Calculated properties

At the PBE0-D3(BJ)//ωB97X-D3(BJ) level, the polar dissociation of an isolated InH(OH)2 molecule to In(OH)2⁺ and H⁻ by electron impact (remark: not checked against measurements) shows a thermochemical threshold Eth(0 K) of 9.88 eV.
At the r2SCAN molecular dynamics level, one impact of a neutral 14.3 eV Xe atom on uncovered Pt(111) substrate (45° off-normal incidence, aimed along a line 1.30 Å from one top-layer Pt atom and 0.93 Å from another, substrate temperature 0 K, depths relative to the highest substrate atom, negative above it) (remark: one trajectory, not a mean) shows a distance of the incident particle from the nearest target atom 1.3 fs into the simulation of 4.44 Å, a distance of the incident particle from the nearest target atom 16.5 fs into the simulation of 3.90 Å, a distance of the incident particle from the nearest target atom 30.6 fs into the simulation of 3.45 Å, a distance of the incident particle from the nearest target atom 44.8 fs into the simulation of 3.07 Å, a distance of the incident particle from the nearest target atom 59 fs into the simulation of 2.80 Å and a distance of the incident particle from the nearest target atom 73.6 fs into the simulation of 2.38 Å.
At the harmonic transition-state theory on rev-vdW-DF2 level, the reaction CoCp2* → Co(cyclo[CCHCHCHCH])(Cp)* + H* on Al/Co-terminated CoAl(110) (remark: this method missed its lab check on barriers) shows a log10 of the backward rate constant in site⁻¹ s⁻¹ at 300 °C and unit coverages of -3.4 and a log10 of the reaction probability per gas-surface collision at 300 °C of 0.0.
According to ωB97M-V/SMD//B3LYP-D4 with no outer waters, the ligand exchange [Hf(OH)6]²⁻ + C2H2O4 → [Hf(C2O4)(OH)4]²⁻ + 2 H2O in water (ligand, in any protonation state: oxalate) (remark: not checked against measurements, and ωB97M-V/SMD's mean absolute error on binding constants is 8.1 log units) has a log K at 25 °C of 26.4 and a ΔrG° at 25 °C of -150.7 kJ mol⁻¹.
At the HSE06 on r2SCAN geometries level, an added Y atom in organosilicate glass (SiCOH), methyl-to-silicon ratio 2:3 (q = +1, mean over supercells) (remark: not checked against measurements; the glass is a bond-switching model; charge or spin leaves the guest in some cells; a lower path may be missing; an electronic state is unsure; a saddle is unconfirmed) shows a diffusion barrier for 10 Å of travel starting at the global-minimum site of 4.64 eV.
At the ωB97M(2) with measured sublimation enthalpies and rev-vdW-DF2's formation energy of the solid level, the reaction Co(iPr-dad)2(g) + SiHCl3(g) → CoSi(s) + 2 CH3CN(g) + C2H4(g) + 5 C2H2(g) + 2 H2(g) + 3 HCl(g) + 2 NH3(g) (iPr-dad: 1,4-diisopropyl-1,4-diazabutadiene) (remark: the same calculation in ωB97M-V missed its lab check) shows a reaction enthalpy ΔH at T = 298 K of 14.60 eV.
At the LAK + Landauer transport level, the asymmetric 44.4° grain boundary (1 -11 5)/(-1 -1 1) (Σ21) in fcc Al (remark: the same calculation in r2SCAN missed its lab check) shows an AR of 0.353 fΩ m², an average probability that an electron coming from the (1 -11 5) grain is reflected of 33.1 %, an average probability that an electron coming from the (-1 -1 1) grain is reflected of 32.3 % and a Landauer conductance per unit area of 0.9266 ×10¹⁵ S/m².
According to HSE06 (partly with r2SCAN force constants) + T-matrix and Boltzmann transport, Ce on Al's site in wurtzite AlN [P63mc] (charge +1, no free-carrier scattering, 1e20 defects/cm³) (remark: the same calculation in r2SCAN missed its lab check on dopants that give free carriers; the defect's scattering is probably a little low) has a κL (⊥ c, 300 K) of 108 W/(m·K) and a lattice thermal conductivity along the c axis at 300 K of 113 W/(m·K).
At the B3LYP-D4/C-PCM with no outer waters level, [Cu(C6H4N3)(H2O)] in aqueous solution (linear, singlet, ligand bound by 1 ring N; ligand, in any protonation state: benzotriazole) shows a distance from the most positive H to its bonded O atom of 0.973 Å, an E_ZPE of 314.5 kJ mol⁻¹ and a coordination number of Cu of 2.
At the PBE0-D3(BJ) level, the gas-phase reaction SnCl4(NH2Me) → SnCl4 + MeNH2 (remark: not checked against measurements) shows a bond strength as the dissociation enthalpy at T = 298 K of 78.4 kJ mol⁻¹ and a ΔS of reaction at T = 298 K and p = 1 bar of 151 J/(mol K).
At the DFT (r2SCAN) level, an O atom (bonded to 1 In, 1 Ga and 2 Zn; 3.59 Å from the defect) at an O vacancy holding one H (charge +1; as H on metal; the missing O was bonded to 2 In and 1 Ga; nearest metals In at 2.1 Å, In at 2.2 Å, Ga at 2.9 Å, Zn at 3.8 Å and Zn at 4.1 Å) in low-density a-InGaZnO4 (ρ = 5.53 g/cm³) (remark: such values missed their lab check; a learned potential made the glass) shows a ¹⁷O quadrupole coupling constant (C_Q) of -2.94 MHz and an EFG asymmetry parameter η of 0.78.
According to harmonic transition-state theory on optB88-vdW//rev-vdW-DF2, BNB(ads) → BN(ads) + B(ads) on the Ir(211) surface (remark: the same calculation in rev-vdW-DF2 missed its lab check on barriers) has a log10 of the rate constant of the forward reaction in s⁻¹ at 200 °C of -1.3, a log10 of the rate constant of the forward reaction in s⁻¹ at 300 °C of 1.2, a log10 of the rate constant of the forward reaction in s⁻¹ at 400 °C of 2.9 and a log10 of the backward rate constant in site⁻¹ s⁻¹ at 300 °C and unit coverages of -2.9.